Relaxed structures from a DFT study of the step RuCp2 → C10H9Ru* + H* (RuCp2 dissociates at a C-H bond of a ring) on Ru(0001), with a quarter layer of O in hcp hollows (2×2)

They can include metastable forms, forms that only their symmetry keeps from distorting, and reference structures, such as a clean host or a free molecule. Many lattices were held, and may come from another functional. Learned potentials proposed many of the starting structures, and made any amorphous part.

A slab (10 C, 10 H, 4 O and 65 Ru atoms), relaxed in r2SCAN+rVV10 with the first 32 atoms held:
89
Lattice="10.788 0 0 -5.394 9.3427 0 0 0 23" pbc="T T F"
Ru 0 1.557 4.75
Ru 2.697 1.557 4.75
Ru 5.394 1.557 4.75
Ru 8.091 1.557 4.75
Ru -1.348 3.893 4.75
Ru 1.349 3.893 4.75
Ru 4.046 3.893 4.75
Ru 6.743 3.893 4.75
Ru -2.697 6.229 4.75
Ru 0 6.229 4.75
Ru 2.697 6.229 4.75
Ru 5.394 6.229 4.75
Ru -4.045 8.564 4.75
Ru -1.348 8.564 4.75
Ru 1.349 8.564 4.75
Ru 4.046 8.564 4.75
Ru 1.349 0.779 6.876
Ru 4.045 0.779 6.876
Ru 6.743 0.779 6.876
Ru 9.44 0.779 6.876
Ru 0 3.114 6.876
Ru 2.697 3.114 6.876
Ru 5.394 3.114 6.876
Ru 8.091 3.114 6.876
Ru -1.348 5.45 6.876
Ru 1.349 5.45 6.876
Ru 4.046 5.45 6.876
Ru 6.743 5.45 6.876
Ru -2.697 7.786 6.876
Ru 0 7.786 6.876
Ru 2.697 7.786 6.876
Ru 5.394 7.786 6.876
Ru 2.696 1.531 9.012
Ru 8.092 1.526 9.013
Ru 0.009 1.554 8.981
Ru 5.387 1.553 8.966
Ru -1.32 3.902 9.008
Ru 1.325 3.909 9.005
Ru 4.072 3.906 9.014
Ru 6.711 3.9 9.006
Ru -2.688 6.223 8.958
Ru 0.005 6.201 9.002
Ru 2.7 6.227 8.96
Ru 5.399 6.208 9.019
Ru -4.001 8.568 9.023
Ru -1.372 8.566 9.006
Ru 1.38 8.578 9.011
Ru 4.024 8.576 9.02
Ru 2.695 3.119 11.005
Ru 8.086 3.116 11.003
Ru 0.018 7.77 11.026
Ru 5.4 7.799 11.045
Ru 6.818 0.732 11.112
Ru 9.336 0.738 11.095
Ru 4.012 0.787 11.103
Ru -0.005 3.228 11.095
Ru 5.387 3.21 11.111
Ru -1.272 5.399 11.097
Ru 1.27 5.415 11.105
Ru 4.116 5.401 11.097
Ru 6.667 5.379 11.086
Ru 2.68 7.874 11.106
Ru 1.416 0.767 11.16
Ru -2.721 7.848 11.272
H -1.24 8.503 12.141
O -0.094 1.621 12.221
O 5.434 1.604 12.276
O -2.708 6.048 12.277
O 2.708 6.228 12.257
C -3.781 8.569 12.896
H 5.428 6.937 13.241
C 5.827 7.921 13.497
H 2.744 1.042 13.685
C 1.904 0.366 13.785
H -0.884 6.515 14.197
C 5.411 8.677 14.638
C 0.912 0.427 14.807
H 7.796 5.006 14.902
Ru -3.337 7.901 14.935
C -1.524 6.685 15.053
H 4.567 8.442 15.27
C -2.645 5.885 15.427
H 0.857 1.175 15.584
C -1.426 7.772 15.974
H -0.682 8.556 15.952
C -3.244 6.475 16.581
C -2.491 7.645 16.919
H 6.674 6.107 17.106
H -2.693 8.315 17.743

A slab (10 C, 10 H, 4 O and 65 Ru atoms), relaxed in rev-vdW-DF2 with the first 32 atoms held:
89
Lattice="10.788 0 0 -5.394 9.3427 0 0 0 23" pbc="T T F"
Ru 0 1.557 4.75
Ru 2.697 1.557 4.75
Ru 5.394 1.557 4.75
Ru 8.091 1.557 4.75
Ru -1.348 3.893 4.75
Ru 1.349 3.893 4.75
Ru 4.046 3.893 4.75
Ru 6.743 3.893 4.75
Ru -2.697 6.229 4.75
Ru 0 6.229 4.75
Ru 2.697 6.229 4.75
Ru 5.394 6.229 4.75
Ru -4.045 8.564 4.75
Ru -1.348 8.564 4.75
Ru 1.349 8.564 4.75
Ru 4.046 8.564 4.75
Ru 1.349 0.779 6.876
Ru 4.045 0.779 6.876
Ru 6.743 0.779 6.876
Ru 9.44 0.779 6.876
Ru 0 3.114 6.876
Ru 2.697 3.114 6.876
Ru 5.394 3.114 6.876
Ru 8.091 3.114 6.876
Ru -1.348 5.45 6.876
Ru 1.349 5.45 6.876
Ru 4.046 5.45 6.876
Ru 6.743 5.45 6.876
Ru -2.697 7.786 6.876
Ru 0 7.786 6.876
Ru 2.697 7.786 6.876
Ru 5.394 7.786 6.876
Ru 2.694 1.535 9.029
Ru 8.091 1.53 9.03
Ru 0.008 1.553 8.998
Ru 5.388 1.553 8.983
Ru -1.324 3.9 9.024
Ru 1.33 3.907 9.021
Ru 4.067 3.905 9.03
Ru 6.715 3.899 9.022
Ru -2.689 6.224 8.976
Ru 0.005 6.206 9.017
Ru 2.701 6.227 8.977
Ru 5.398 6.212 9.036
Ru -4.006 8.567 9.042
Ru -1.368 8.564 9.023
Ru 1.375 8.576 9.027
Ru 4.027 8.575 9.038
Ru 2.696 3.118 11.042
Ru 8.087 3.116 11.039
Ru 6.813 0.735 11.145
Ru 9.341 0.741 11.128
Ru 4.016 0.789 11.135
Ru -0.004 3.221 11.127
Ru 5.387 3.202 11.144
Ru -1.275 5.402 11.128
Ru 1.275 5.418 11.138
Ru 4.112 5.403 11.13
Ru 6.673 5.383 11.117
Ru 0.018 7.77 11.061
Ru 5.398 7.798 11.084
Ru 2.681 7.867 11.138
Ru 1.415 0.768 11.194
Ru -2.718 7.841 11.304
H -1.236 8.505 12.195
O -0.094 1.623 12.276
O 5.435 1.603 12.333
O -2.706 6.045 12.332
O 2.708 6.228 12.311
C -3.778 8.571 12.935
H 5.437 6.916 13.283
C 5.828 7.913 13.537
H 2.747 1.055 13.732
C 1.906 0.369 13.833
H -0.855 6.514 14.262
C 5.407 8.668 14.684
C 0.907 0.425 14.856
H 7.816 4.988 14.962
Ru -3.333 7.899 14.982
C -1.509 6.687 15.117
H 4.554 8.429 15.317
C -2.633 5.88 15.488
H 0.847 1.18 15.639
C -1.423 7.784 16.037
H -0.675 8.575 16.018
C -3.246 6.474 16.639
C -2.499 7.655 16.978
H 6.665 6.099 17.164
H -2.71 8.33 17.806

A slab (10 C, 10 H, 4 O and 65 Ru atoms), relaxed in PBEsol with the first 32 atoms held:
89
Lattice="10.788 0 0 -5.394 9.3427 0 0 0 23" pbc="T T F"
Ru 0 1.557 4.75
Ru 2.697 1.557 4.75
Ru 5.394 1.557 4.75
Ru 8.091 1.557 4.75
Ru -1.348 3.893 4.75
Ru 1.349 3.893 4.75
Ru 4.046 3.893 4.75
Ru 6.743 3.893 4.75
Ru -2.697 6.229 4.75
Ru 0 6.229 4.75
Ru 2.697 6.229 4.75
Ru 5.394 6.229 4.75
Ru -4.045 8.564 4.75
Ru -1.348 8.564 4.75
Ru 1.349 8.564 4.75
Ru 4.046 8.564 4.75
Ru 1.349 0.779 6.876
Ru 4.045 0.779 6.876
Ru 6.743 0.779 6.876
Ru 9.44 0.779 6.876
Ru 0 3.114 6.876
Ru 2.697 3.114 6.876
Ru 5.394 3.114 6.876
Ru 8.091 3.114 6.876
Ru -1.348 5.45 6.876
Ru 1.349 5.45 6.876
Ru 4.046 5.45 6.876
Ru 6.743 5.45 6.876
Ru -2.697 7.786 6.876
Ru 0 7.786 6.876
Ru 2.697 7.786 6.876
Ru 5.394 7.786 6.876
Ru 2.694 1.533 9.008
Ru 8.091 1.529 9.003
Ru 0.009 1.553 8.977
Ru 5.387 1.553 8.961
Ru -1.323 3.902 8.998
Ru 1.329 3.908 8.996
Ru 4.069 3.905 9.006
Ru 6.714 3.9 8.998
Ru -2.69 6.223 8.954
Ru 0.004 6.204 8.993
Ru 2.7 6.227 8.956
Ru 5.398 6.211 9.013
Ru -4.006 8.568 9.018
Ru -1.37 8.566 9
Ru 1.377 8.576 9.001
Ru 4.027 8.574 9.013
Ru 2.696 3.12 10.998
Ru 8.087 3.116 10.993
Ru 0.018 7.77 11.015
Ru 5.399 7.798 11.048
Ru 6.813 0.735 11.094
Ru 9.338 0.742 11.079
Ru 4.019 0.79 11.093
Ru -0.005 3.224 11.078
Ru 5.387 3.202 11.095
Ru -1.276 5.403 11.082
Ru 1.274 5.418 11.089
Ru 4.111 5.401 11.083
Ru 6.673 5.381 11.074
Ru 2.68 7.867 11.09
Ru 1.415 0.769 11.157
Ru -2.719 7.838 11.248
H -1.252 8.52 12.124
O -0.1 1.627 12.202
O 2.705 6.227 12.237
O 5.44 1.604 12.262
O -2.704 6.051 12.265
C -3.795 8.553 12.852
H 5.413 6.901 13.187
C 5.789 7.913 13.43
H 2.721 1.042 13.65
C 1.863 0.371 13.732
H -0.993 6.484 14.323
C 5.337 8.694 14.547
C 0.834 0.449 14.724
Ru -3.443 7.941 14.925
H 7.628 5.037 15.034
C -1.665 6.71 15.154
H 4.46 8.472 15.158
H 0.752 1.222 15.49
C -2.815 5.946 15.528
C -1.581 7.845 16.024
H -0.815 8.621 15.993
C -3.448 6.605 16.63
C -2.685 7.781 16.937
H 6.438 6.274 17.145
H -2.906 8.5 17.727
